Simulation summary

Calculations on TiFe2B4 [Immm, #71] with PBEsol yield an E_f of -0.68 eV/atom.
With PBEsol, we obtain for NaLi3H4Se4 [P2, #3] an E_f of -0.62 eV/atom.
With r2SCAN+rVV10, we obtain for Pb5GeO8 [P-1, #2] (remark: doubtful) a me* of 1.36 m_e.
With PET-OMAD-S (machine-learned potential), we obtain for Y4Au3Zn [P4/mmm] (-3% biaxial strain in the (001) plane) a strain energy per atom of 14.29 meV atom⁻¹ and a mean biaxial stress (tension positive) of -3.370 GPa.